DFT results

## h-BN (P63/mmc), Al on B's site next to C on N's site, at the measured lattice, charge +1, atom: Al with 3 N at 1.78 to 1.98 Å and 1 C at 1.91 Å, part of the defect
DFT-r2SCAN results
Bader charge of Al (ground state): 2.37 e

## alpha-Al2O3 (R-3c), N on O's site next to interstitial Cu, charge 0
DFT-r2SCAN results
Bader charge of Al (one atom 2.9 Å from the defect's centre): 2.50 e
Bader charge of O (one atom 3.0 Å from the defect's centre): -1.69 e
Bader charge of O (one atom 3.1 Å from the defect's centre): -1.65 e
Bader charge of O (one atom 3.3 Å from the defect's centre): -1.68 e
Bader charge of O (one atom 4.4 Å from the defect's centre): -1.68 e
Bader charge of Al (one atom 5.4 Å from the defect's centre): 2.52 e

## bare (111)-oriented aluminum surface, surface Al atom (bonded to 6 Al, and to N of the adsorbate; 0.7 Å above the adsorbate-free surface's top heavy atom) beside intact adsorbed SiMe2(NMe2)2, coverage 0.91 × 10¹⁴ cm⁻²
r2SCAN on r2SCAN+rVV10 geometries results
Bader charge of Al (ground state): 0.52 e
Bader charge of Al (with the core hole, counting its charge): -0.52 e

## Ru (ruthenium) (P6₃/mmc), cleavage through a sheet of Al on Ru sites in the (0001) plane, Al at the cleaved surface after relaxation, Al areal density 7.9 nm⁻², i.e. 1 per 2 in-plane primitive cells, uncharged cell, interlayer spacing 2.13 Å at the cut
DFT-r2SCAN results
remark: r2SCAN probably overstates the clean faces' magnetism
Bader charge of Al: 1.42 e
shortest Al-Ru distance: 2.655 Å
height of Al above the outermost host atom: 0.02 Å